DFT results

WSSe (No. 8), nanosheet, 1L by r²SCAN+D3(BJ) -> electron affinity 3.73 eV
Rb2SbCl6 (Fm-3m), (111) surface, 11.7 Å film by PBEsol -> surface energy 0.06 J/m²